Calculated properties

MgZn2-type TiZn2; PW91 (remark: doubtful); density of electronic states g(E) within roughly 0.4 eV on either side of the Fermi level 1.104 states/eV per atom
In2GaAlO6 (space group #187), biaxially strained by +1.5% in the (11-20) plane; HSE06@PBE; theoretical smallest direct gap 3.297 eV
Ge4SSe2Te (space group Pm); rSCAN; reciprocal of the direction-averaged inverse hole effective mass 0.451 mₑ
ordered Ga0.625Al0.375S (space group #156); PET-MAD-S 1.6+D3(BJ) (machine-learned potential) (remark: without LO-TO splitting); ω_max(Γ) 445 cm-1
CsBa2AsBr2 (space group P-6m2), -0.75% biaxial strain in the (0001) plane; PBE; cell volume per atom 41.7 Å^3/atom
TiW (space group P21/m), +1.5% biaxial strain in the (001) plane; r2SCAN; theoretical bandgap energy 0.00 eV
In2GaPSb2 (space group #44); LDA (remark: without LO-TO splitting); ω_max(Γ) 312 cm-1
ZnFe2Se4 (space group Fd-3m), spins ferromagnetic; PBEsol; largest single-site spin moment (m_max) 0.953 μ_B
ZnSiO3 (space group #155), biaxially strained by +1% in the (0001) plane; PBEsol; lattice parameter along the a axis 4.965 angstrom; cell length c 12.71 angstrom; volumetric mass density 5.195 g/cm^3; average nearest-neighbour interatomic distance 1.845 angstrom; smallest first-neighbour distance of oxygen 1.796 angstrom; maximum first-shell O–neighbour separation r_max 1.957 angstrom; vs expt.: unstrained ZnSiO3 (amorphous): density 3.86 g/cm³ (glass)
HfSnS2Se2, 2D sheet, uniaxially strained in-plane by -1.5%, normal to a shortest lattice vector; PBE; energy relative to the unstrained structure 1.697 meV atom⁻¹; uniaxial stress (tension positive) -0.834 N/m
KBaSnNbO6 (space group #216); MACE-MPA-0 (machine-learned potential); cell volume per atom 14.0 Å^3/atom
MgRuP2 (space group R3m); PBE; ⟨v_F⟩ 3.335 10⁵ m/s
Ni2AuIn3 (space group Cmmm), +2% uniaxial strain along [010]; PBE; cell volume per atom 19.5 Å^3/atom
TbN (space group Fm-3m), +1.6% uniaxial strain along [111], other dimensions held; PBEsol (remark: doubtful); density of electronic states g(E) within roughly 0.2 eV on either side of the Fermi level 2.026 states/eV per atom; electron spin polarization in an energy window around E_F -96.45 %
CaMgTe2Se8 (space group I-4); PBEsol; cell volume per atom 25.7 Å^3/atom
CdBrI, 2D sheet, biaxial strain ε_∥ = -0.8%; PBEsol (remark: doubtful); EA 3.82 eV
spinel ZnCr2O4, biaxially strained by -1.2% in the (001) plane; r2SCANh (remark: not the ground state); theoretical bandgap energy 3.51 eV
NaPd2O3 (space group #166); PBEsol; cell volume per atom 14.5 Å^3/atom
LaNi4Cu (space group #187), +1.5% axial strain in the [0001] direction; CHGNet 0.3.0 (machine-learned potential); energy relative to the unstrained structure 1.188 meV atom⁻¹; tension-positive uniaxial stress 1.654 GPa
ScGa2AlN4 (space group #99); MACE-MPA-0 (machine-learned potential); cell volume per atom 10.0 Å^3/atom
bcc Cr, under 9 GPa; PBEsol; lattice parameter along the a axis 2.788 angstrom; volumetric mass density 7.968 g/cm^3; average nearest-neighbour interatomic distance 2.415 angstrom; smallest first-neighbour distance of chromium 2.415 angstrom; maximum first-shell Cr–neighbour separation r_max 2.415 angstrom; volumetric strain -2.934 %; vs expt.: Cr (bcc, Im-3m) at ambient pressure: a = 2.884 Å (X-ray diffraction), density 7.19 g/cm³ (293 K)
gamma′-WCo3; PET-OMat-S (machine-learned potential); compression modulus 255 GPa
CuIn (space group #221); optB88-vdW (remark: doubtful: it includes the strain energy of another functional's geometry); formation energy per atom 0.18 eV/atom
Ga2Al2NAs3 (space group #160); PBE; volumetric mass density 4.355 g/cm^3; average nearest-neighbour interatomic distance 2.288 angstrom; lattice parameter along the a axis 3.873 angstrom; cell length c 38.05 angstrom; mean bond length between the N site and its 4 nearest neighbours 2.210 angstrom